DFT results

r²SCAN+rVV10 predicts that Sn4AsTe2Se in P2/m has a width of the hyperbolic region of 0.00 eV and an avg. Im ε_inter for λ from 800 to 2500 nm of 26.
r²SCAN predicts that Al2CuFe in P4/mmm has a width of the hyperbolic region of 0.00 eV and an avg. Im ε_inter for λ from 800 to 2500 nm of 27.